Calculated properties

Calculations on SnPdEr (Pnma) with DFT (r2SCAN) yield a unscreened plasma energy of free electrons of 3.94 eV, a least unscreened plasma energy over polarisations of 3.61 eV, a lowest plasmon of 13.94 eV, a sunlight absorbed by an opaque piece of 49 %, a daylight through a 10 nm film of 36 % and a width of hyperbolic range of 0.00 eV.

Calculations on Ca4Si3O11H2 (Ama2) with DFT (r2SCAN) yield an electron mass (along a) of 0.50 m_e, an electron mass (along c) of 0.51 m_e and an electron mass (along b) of 0.54 m_e.

With DFT (r2SCAN), we obtain for Ta6Ca4O19 (I23) a quadrupole coupling size (Ta) of 1575 MHz and a highest NQR line (Ta) of 308 MHz.

With DFT (r2SCAN), we obtain for CoFe7 (Pmmm) a states at the Fermi level per eV per atom of its element (Fe 3d) of 0.57 and a states at the Fermi level per eV per atom of its element (Co 3d) of 0.20.

With DFT (r2SCAN), we obtain for MgZr2 (C2/m) a shear modulus of 38.9 GPa, a Young's modulus of 99.0 GPa, a Poisson ratio of 0.27, a density of 5.00 g/cm³, a hydrostatic bulk modulus of 72.3 GPa and a universal anisotropy index of 0.22.

Calculations on BeCdSn2P4 (I-4) with DFT (r2SCAN) yield a field gradient Vzz (Be) of 0.023 ×10²¹ V/m², a field gradient's asymmetry (Be) of 0.00, a quadrupole coupling size (Be) of 0.029 MHz, a highest NQR line (Be) of 0.014 MHz, a field gradient Vzz (Cd) of -2.07 ×10²¹ V/m² and a field gradient's asymmetry (Cd) of 0.00.

With DFT (r2SCAN), we obtain for AlCo6Sc12 (Im-3) a magnetic moment of 0.0 μB per atom.

With r2SCAN+rVV10, we obtain for VAuTe4 (P21/c) a states at the Fermi level of 0.34 per eV per atom.

Calculations on Ni3Fe4 (P-1) with DFT (r2SCAN) yield a nearest neighbours (Ni–Ni) of 2.47 Å and a nearest neighbours (Fe–Ni) of 2.48 Å.

Calculations on PdHf2 (I4/mmm) with DFT (r2SCAN) yield a width of hyperbolic range of 0.00 eV and a mean interband ε2 from 800 to 2500 nm of 27.

Calculations on TaO(AsO4) (P4/n) with DFT (r2SCAN) yield a volume of 12 Å³ per atom.

With r2SCAN+U, we obtain for CoAg3Br2Cl6 (P-1) a nearest neighbours (Co–Cl) of 2.37 Å, a nearest neighbours (Ag–Cl) of 2.41 Å and a nearest neighbours (Ag–Br) of 2.54 Å.